First-principles data

monoclinic SnPtS$_3$Te (Cm), neutral antisite tellurium on the tin sublattice ($\mathrm{Te_{Sn}}$) (site 2 of 2), 24 atoms per supercell, pure elements as reference | r2SCAN (remark: doubtful: it includes the strain energy of another functional's geometry) | E$_{form}$: 1.94 eV
monoclinic Zn$_6$S$_5$Te (C2), neutral vacant zinc site ($\mathrm{Va_{Zn}}$) (site 2 of 3), 36 atoms per supercell, pure elements as reference | optPBE-vdW (remark: doubtful: it includes the strain energy of another functional's geometry) | E$_{form}$: 3.44 eV
tetragonal CaCo$_2$SiGe (I4mm), neutral nitrogen interstitial defect ($\mathrm{N_{i}}$), 25 atoms per supercell, pure elements as reference | HSE06 (remark: doubtful: it includes the strain energy of another functional's geometry) | E$_{form}$: 0.10 eV
triclinic ordered In$_{0.875}$Ga$_{0.125}$Se$_{0.5}$S$_{0.5}$ (P1), neutral vacant indium site ($\mathrm{Va_{In}}$) (site 3 of 7), 32 atoms per supercell, pure elements as reference | LDA (remark: doubtful: it includes the strain energy of another functional's geometry) | E$_{form}$: 2.66 eV
tetragonal Zr$_2$NbSi$_2$ (P4/mbm), neutral antisite niobium on the zirconium sublattice ($\mathrm{Nb_{Zr}}$), 30 atoms per supercell, pure elements as reference | r2SCAN+D3(BJ)-ATM | E$_{form}$: 0.53 eV
MgZn5SSe5 (Pm), neutral Se vacancy (site 2 of 5), 24-atom cell, from the pure elements | HSE06 (remark: doubtful: it includes the strain energy of another functional's geometry) | E$_{form}$: 3.87 eV
NbCo4Ag (F-43m), neutral Nb-on-Ag antisite, 24-atom cell, from the pure elements | PBEsol | E$_{form}$: -1.05 eV
trigonal Ti$_6$CoSe$_2$ (P31m), neutral antisite cobalt on the selenium sublattice ($\mathrm{Co_{Se}}$), 27 atoms per supercell, pure elements as reference | HSE06 (remark: doubtful: it includes the strain energy of another functional's geometry) | E$_{form}$: 3.71 eV
tetragonal NbIr$_8$ (I4/mmm), neutral antisite niobium on the iridium sublattice ($\mathrm{Nb_{Ir}}$) (next to 11 Ir and 1 Nb), Nb-rich environment, 27 atoms per supercell | PET-OMat-S (machine-learned potential) | E$_{form}$: -1.44 eV
trigonal ordered ZnS$_{0.625}$Se$_{0.125}$Te$_{0.25}$ (P3m1), neutral antisite sulfur on the tellurium sublattice ($\mathrm{S_{Te}}$) (site 1 of 2), 64 atoms per supercell, pure elements as reference | HSE06 | E$_{form}$: -1.02 eV
LiCrBr$_4$, neutral antisite chromium on the lithium sublattice ($\mathrm{Cr_{Li}}$) in a sheet, 36 atoms per supercell, pure elements as reference | PBEsol | E$_{form}$: 2.37 eV
tetragonal MgZr$_2$Sn (I4/mmm), neutral antisite zirconium on the magnesium sublattice ($\mathrm{Zr_{Mg}}$), 36 atoms per supercell, pure elements as reference | HSE06 (remark: doubtful: it includes the strain energy of another functional's geometry) | E$_{form}$: -0.08 eV
rhombohedral Ti$_2$V$_2$C$_3$N (R$\bar{3}$m), neutral vacant vanadium site ($\mathrm{Va_{V}}$), 32 atoms per supercell, pure elements as reference | PBEsol | E$_{form}$: 5.71 eV
trigonal Cd$_4$Zn$_2$S$_5$Te (P3m1), neutral antisite cadmium on the zinc sublattice ($\mathrm{Cd_{Zn}}$) (next to 4 S), 36 atoms per supercell, pure elements as reference | r2SCAN+rVV10 | E$_{form}$: 0.01 eV
monoclinic ordered Sb$_2$Se$_{0.5}$Te$_{2.5}$ (Cm), neutral vacant tellurium site ($\mathrm{Va_{Te}}$) (site 1 of 5), 30 atoms per supercell, pure elements as reference | SOGGA (remark: doubtful: it includes the strain energy of another functional's geometry) | E$_{form}$: 1.54 eV
trigonal Mo$_3$SnS$_6$Se$_2$ (P3m1), neutral vacant sulfur site ($\mathrm{Va_{S}}$) (site 6 of 6), 36 atoms per supercell, pure elements as reference | PET-OMat-S (machine-learned potential) (remark: doubtful: it includes the strain energy of another functional's geometry) | E$_{form}$: 3.07 eV
tetragonal La$_2$Pd$_3$AuGa$_4$ (P$\bar{4}$m2), neutral antisite gold on the lanthanum sublattice ($\mathrm{Au_{La}}$), 30 atoms per supercell, pure elements as reference | PBEsol | E$_{form}$: 3.18 eV
monoclinic Rb$_2$CdZn$_2$S$_4$ (C2/m), neutral antisite cadmium on the zinc sublattice ($\mathrm{Cd_{Zn}}$), 36 atoms per supercell, pure elements as reference | HSE06 (remark: doubtful: it includes the strain energy of another functional's geometry) | E$_{form}$: 0.53 eV
rhombohedral Cd$_2$Zn$_5$Te$_7$ (R3m), neutral vacant zinc site ($\mathrm{Va_{Zn}}$) (site 5 of 5), 42 atoms per supercell, pure elements as reference | TM (remark: doubtful: it includes the strain energy of another functional's geometry) | E$_{form}$: 2.15 eV
Mg8YAg4 (C2/m), neutral Mg vacancy (14-fold site), 26-atom cell, from the pure elements | HSE06 (remark: doubtful: it includes the strain energy of another functional's geometry) | E$_{form}$: 1.14 eV
ZrPd6Bi (P4/mmm), neutral Pd-on-Bi antisite, 32-atom cell, from the pure elements | PBEsol | E$_{form}$: 0.21 eV
tetragonal RhPdGa (I4mm), neutral antisite rhodium on the gallium sublattice ($\mathrm{Rh_{Ga}}$), 27 atoms per supercell, pure elements as reference | PBEsol | E$_{form}$: 2.20 eV
tetragonal CuCo$_2$Te$_4$ (I4$_1$/amd), neutral antisite copper on the cobalt sublattice ($\mathrm{Cu_{Co}}$), 28 atoms per supercell, pure elements as reference | r2SCAN-L (remark: doubtful: it includes the strain energy of another functional's geometry) | E$_{form}$: 0.98 eV
SrRh2Zn2 (I4/mmm), neutral Zn-on-Rh antisite (4-fold site), 30-atom cell, from the pure elements | r2SCAN+SOC (remark: doubtful: it includes the strain energy of another functional's geometry) | E$_{form}$: -0.23 eV
triclinic SrZn$_3$Ga$_9$ (P$\bar{1}$), neutral vacant gallium site ($\mathrm{Va_{Ga}}$) (next to 10 Ga, 1 Sr and 3 Zn), 26 atoms per supercell, pure elements as reference | HSE06 (remark: doubtful: it includes the strain energy of another functional's geometry) | E$_{form}$: 0.24 eV
trigonal GaBAs$_2$ (P3m1), neutral vacant arsenic site ($\mathrm{Va_{As}}$) (next to 3 B and 1 Ga), 36 atoms per supercell, pure elements as reference | HSE06 (remark: doubtful: it includes the strain energy of another functional's geometry) | E$_{form}$: 2.15 eV
rhombohedral Zr$_3$NbS$_8$ (R$\bar{3}$m), neutral sulfur self-interstitial ($\mathrm{S_{i}}$), 24 atoms per supercell, pure elements as reference | MS-B86bl (remark: doubtful: it includes the strain energy of another functional's geometry) | E$_{form}$: 1.35 eV
MoFeRh14 (P4/mmm), neutral Fe-on-Rh antisite (site 4 of 5), 32-atom cell, from the pure elements | PET-OMat-S (machine-learned potential) | E$_{form}$: 0.18 eV
orthorhombic La$_2$Cu$_3$Ga (Fmmm), neutral antisite lanthanum on the gallium sublattice ($\mathrm{La_{Ga}}$), 36 atoms per supercell, pure elements as reference | SevenNet-0 (machine-learned potential) | E$_{form}$: 1.89 eV
tetragonal SrIn$_8$ (I4/mmm), neutral strontium self-interstitial ($\mathrm{Sr_{i}}$), In-rich environment, 27 atoms per supercell | PET-OMat-S (machine-learned potential) (remark: doubtful: the cells may differ in a second way, such as a distortion that only some of them made, so their differences needn't come from the stated change) | E$_{form}$: 0.74 eV
hexagonal V$_4$AuCuC$_2$ (P$\bar{6}$m2), neutral vacant vanadium site ($\mathrm{Va_{V}}$) (site 2 of 2), 32 atoms per supercell, pure elements as reference | PBEsol | E$_{form}$: 4.00 eV
orthorhombic ordered Mg$_{0.4}$Zn$_{0.6}$S$_{0.8}$Se$_{0.2}$ (Imm2), neutral antisite zinc on the sulfur sublattice ($\mathrm{Zn_{S}}$) (site 4 of 4), 30 atoms per supercell, pure elements as reference | SOGGA11 (remark: doubtful: it includes the strain energy of another functional's geometry) | E$_{form}$: 4.38 eV